DFT results

Crystal & Method & Remark & Result \\
\hline
SnS, doped with 10^19.7 cm⁻³ Ag, grown at 500 °C with anion share 1 and 10^−4 bar of hydrogen, annealed at 350 °C & our DFT code (r2SCAN) & hydrogen from H2 or its compound with the anion, whichever gives it the lower chemical potential & log10 of the free hole concentration p in cm⁻³ 20.10; base-10 logarithm of the compensating charge per cubic centimeter 15.06; log₁₀ of the solute saturation concentration in cm⁻³ 19.68; μ − μ$_{sat}$ 0.00429 eV \\
InP doped to 10^16 cm⁻³ with cadmium and grown at 1000 °C with the anion chemical potential a fraction 0.35 of the way from the anion-poor to the anion-rich limit & our DFT code (r2SCAN) & - & log10 of the free hole concentration p in cm⁻³ 16.00; base-10 logarithm of the compensating charge per cubic centimeter 12.82; log₁₀ of the solute saturation concentration in cm⁻³ 19.72; μ − μ$_{sat}$ -1.27 eV \\
GaAs doped to 10^16.95 cm⁻³ with beryllium and grown at 750 °C with the anion chemical potential a fraction 0.6 of the way from the anion-poor to the anion-rich limit & VASP (PBEsol with hybrid band edges) & - & log10 of the free hole concentration p in cm⁻³ 16.93; base-10 logarithm of the compensating charge per cubic centimeter 14.19; log₁₀ of the solute saturation concentration in cm⁻³ 20.08; μ − μ$_{sat}$ -1.26 eV \\
10^18 cm⁻³ Ga-doped 4H-SiC from growth at 1400 °C and anion share 1 & VASP (PBEsol) & - & log10 of the free hole concentration p in cm⁻³ 17.45; μ − μ$_{sat}$ -0.258 eV \\
crystal of GaAs with magnesium doping of 10^18.07 per cm³, thermally annealed at 600 °C following 1000 °C growth at anion share 0.37 under hydrogen at 10^−4 bar & our DFT code (r2SCAN) & - & log10 of the free hole concentration p in cm⁻³ 18.03; base-10 logarithm of the compensating charge per cubic centimeter 12.44; μ − μ$_{sat}$ -0.740 eV \\
GaP doped to 10^17.3 cm⁻³ with beryllium and grown at 1000 °C with the anion chemical potential a fraction 0.6 of the way from the anion-poor to the anion-rich limit & our DFT code (r2SCAN) & - & log10 of the free hole concentration p in cm⁻³ 17.26; base-10 logarithm of the compensating charge per cubic centimeter 12.48; μ − μ$_{sat}$ -1.26 eV \\
GaSe doped to 10^16.5 cm⁻³ with zinc and grown at 900 °C with the anion chemical potential a fraction 1 of the way from the anion-poor to the anion-rich limit & VASP (PBEsol with hybrid band edges) & - & log10 of the free hole concentration p in cm⁻³ 14.21; base-10 logarithm of the compensating charge per cubic centimeter 16.54; μ − μ$_{sat}$ -0.572 eV \\
beryllium-doped GaP containing 24 mol% GaAs, with a dopant concentration of 10^19.5 cm⁻³, grown at 950 °C and anion share 0.5 & our DFT code (r2SCAN) & - & log10 of the free hole concentration p in cm⁻³ 19.50; acceptor energy level 0.0347 eV; log₁₀ of the solute saturation concentration in cm⁻³ 20.37; μ − μ$_{sat}$ -0.450 eV \\
10^20.7 cm⁻³ Ga-doped germanium grown at a temperature of 450 °C & VASP (PBEsol) & - & log10 of the free hole concentration p in cm⁻³ 20.70; acceptor energy level 0.00790 eV \\
CuI with 20% CuBr, doped with 10^15 cm⁻³ Zn, grown at 200 °C with anion share 0.92 & HSE (33% exact exchange) defect energies in mass action & - & log10 of the free hole concentration p in cm⁻³ 20.30 \\
WSe2, doped with 10^20.65 cm⁻³ Nb, grown at 1100 °C with anion share 0.6 & HSE06 defect energies in mass action & - & log10 of the free hole concentration p in cm⁻³ 20.65; μ − μ$_{sat}$ -0.260 eV \\
crystal of CuInSe$_2$ grown at anion share 1, copper share 0.9 and a temperature of 370 °C, with beryllium doping of 10^15 per cm³ & VASP (PBEsol with hybrid band edges) & - & log10 of the free hole concentration p in cm⁻³ 16.16; acceptor energy level 0.0386 eV; base-10 logarithm of the compensating charge per cubic centimeter 19.61; μ − μ$_{sat}$ -0.570 eV \\
ZnTe, doped with 10^17.26 cm⁻³ Cu and 10^17.5 cm⁻³ S, grown at 1000 °C with anion share 0.2 & VASP (PBEsol) & - & log10 of the free hole concentration p in cm⁻³ 18.45; base-10 logarithm of the compensating charge per cubic centimeter 14.46; log₁₀ of the solute saturation concentration in cm⁻³ 19.64; μ − μ$_{sat}$ -0.825 eV \\
crystal of BAs with beryllium doping of 10^19.3 per cm³, thermally annealed at 750 °C following 750 °C growth at anion share 1 under hydrogen at 10^−2 bar & our DFT code (r2SCAN) & - & log10 of the free hole concentration p in cm⁻³ 19.30; acceptor energy level 0.0464 eV; μ − μ$_{sat}$ 0.0618 eV \\
ZnTe doped to 10^19 cm⁻³ with phosphorus and grown at 800 °C with the anion chemical potential a fraction 0.2 of the way from the anion-poor to the anion-rich limit & our DFT code (r2SCAN) & - & log10 of the free hole concentration p in cm⁻³ 19.00; acceptor energy level 0.0447 eV; base-10 logarithm of the compensating charge per cubic centimeter 12.76; μ − μ$_{sat}$ -0.570 eV \\
GaP with 33% GaAs, doped with 10^17.5 cm⁻³ Be, grown at 1000 °C with anion share 0.5 & our DFT code (r2SCAN) & - & log10 of the free hole concentration p in cm⁻³ 17.45; base-10 logarithm of the compensating charge per cubic centimeter 12.37; log₁₀ of the solute saturation concentration in cm⁻³ 20.49; μ − μ$_{sat}$ -1.33 eV \\
crystal of GaP with zinc doping of 10^17.6 per cm³, thermally annealed at 500 °C following 1000 °C growth at anion share 0.4 under hydrogen at 10^−2 bar & our DFT code (r2SCAN) & - & log10 of the free hole concentration p in cm⁻³ 17.53; acceptor energy level 0.0431 eV; μ − μ$_{sat}$ -1.27 eV \\
ZnTe doped to 10^18.35 cm⁻³ with arsenic and grown at 950 °C with the anion chemical potential a fraction 0.42 of the way from the anion-poor to the anion-rich limit & VASP (PBEsol) & - & log10 of the free hole concentration p in cm⁻³ 18.76; base-10 logarithm of the compensating charge per cubic centimeter 13.51; log₁₀ of the solute saturation concentration in cm⁻³ 20.27; μ − μ$_{sat}$ -0.835 eV \\
GaSb, doped with 10^19 cm⁻³ Zn, grown at 700 °C with anion share 1 & VASP (PBEsol with hybrid band edges) & - & log10 of the free hole concentration p in cm⁻³ 19.00; acceptor energy level 0.0107 eV; μ − μ$_{sat}$ -0.748 eV \\
CuScO2, doped with 10^19.97 cm⁻³ Mg, grown at 1100 °C with anion share 0.8 and copper share 1 & VASP (PBEsol with hybrid band edges) & - & log10 of the free hole concentration p in cm⁻³ 16.89; base-10 logarithm of the compensating charge per cubic centimeter 19.99; log₁₀ of the solute saturation concentration in cm⁻³ 20.81; μ − μ$_{sat}$ -0.398 eV \\
CuI doped to 10^18 cm⁻³ with selenium and grown at 150 °C with the anion chemical potential a fraction 0.7 of the way from the anion-poor to the anion-rich limit & VASP (PBEsol with hybrid band edges) & - & log10 of the free hole concentration p in cm⁻³ 18.27; acceptor energy level 0.375 eV; base-10 logarithm of the compensating charge per cubic centimeter 17.7; μ − μ$_{sat}$ 0.170 eV \\
CdTe doped to 10^18.3 cm⁻³ with phosphorus and grown at 1000 °C with the anion chemical potential a fraction 0.2 of the way from the anion-poor to the anion-rich limit & our DFT code (r2SCAN) & - & log10 of the free hole concentration p in cm⁻³ 18.16; acceptor energy level 0.0498 eV; μ − μ$_{sat}$ -0.807 eV \\
SnSe doped to 10^19.45 cm⁻³ with sodium and grown at 700 °C with the anion chemical potential a fraction 1 of the way from the anion-poor to the anion-rich limit & VASP (PBEsol with hybrid band edges) & - & log10 of the free hole concentration p in cm⁻³ 19.83; base-10 logarithm of the compensating charge per cubic centimeter 16.03; log₁₀ of the solute saturation concentration in cm⁻³ 20.44; μ − μ$_{sat}$ -0.359 eV \\
silicon alloyed with 37% germanium and grown at 750 °C with 10^19.4 gallium atoms per cubic centimeter & our DFT code (r2SCAN) & - & log10 of the free hole concentration p in cm⁻³ 19.40; μ − μ$_{sat}$ -0.393 eV \\